First-principles data

| Crystal | Space group | Case | Theory | Lowest Γ-point phonon frequency excluding acoustic modes (imaginary reported as negative) [cm⁻¹] |
|---|---|---|---|---|
| AsPTe3 | Cm, monoclinic | - | rVV10 | 37.46 |
| CuGeTi2 | P4/mmm, tetragonal | +0.5% (001) biaxial strain | optB88-vdW | 103.0 |
| Mg5S4Te | R3m | - | MACE-MPA-0 (machine-learned potential) | 32.08 |
| AlCuPd2 | Fm-3m, cubic | - | HSE06 | 145.2 |